The (100) surface of KPbF2Br (Cmcm) (5.9 Å film) was studied in vdW-DF-cx, where its computed smallest direct gap equals 3.692 eV.